H-terminated Si(001)-(2×1) except at the reaction site, reaction H2O(g) → OH* + H* (dissociative adsorption) at neighbouring atoms of two dimers in one row (bare Si and bare Si), surface cell area 2.36 nm² by RPBE//r2SCAN+rVV10 (remark: r2SCAN+rVV10 missed its lab check on barriers) → Ea from the adsorbed state 0.07 eV, transition state energy with respect to the isolated reactants -0.34 eV, reverse barrier height Eb,rev 2.13 eV
dissociation of adsorbed CH2CHCH2 into adsorbed CH2CCH2 and H on Ru(0001) by rev-vdW-DF2 (remark: this method missed its lab check) → barrier height from the adsorbed reactant to the transition state 0.40 eV